DFT results

Crystal	Symmetry	Case	Method	Theoretical band gap [eV]
Na2AgCl3	Immm, No. 71	ε_biax = -1% in the (001) plane	PBE0	4.67